First-principles data

With ωB97X-D3(BJ), we obtain for the gas-phase ligand exchange TiF4 + SnCl4 → TiClF3 + SnCl3F a distance between the newly bonded Ti and Cl atoms in the first product of 2.17 Å, a MBO(Ti–Cl) for the new bond in the first product of 1.12, a charge on Ti in the first product from Hirshfeld population analysis of 0.74 e, a d(Sn–F) of the new bond in the second product of 1.89 Å, a MBO of the newly formed Sn–F bond in product 2 of 0.87 and a q(Sn) (Hirshfeld, second product) of 0.65 e.
With ωB97X-D3(BJ), we obtain for the pre-reaction complex of the gas-phase protolysis Ti(OH)2Cl2 + H2O → Ti(OH)3Cl + HCl (spin singlet) a d(Ti–Cl) for the bond broken by the reaction of 2.25 Å, a Mayer bond order (MBO) of the Ti–Cl bond cleaved during the reaction of 0.95, a d(H–O) for the bond broken by the reaction of 0.97 Å, a Mayer bond order (MBO) of the H–O bond cleaved during the reaction of 0.96, a distance between the Ti and O atoms that become bonded in the reaction of 2.38 Å and a Mayer bond order (MBO) of the Ti–O bond created during the reaction of 0.29.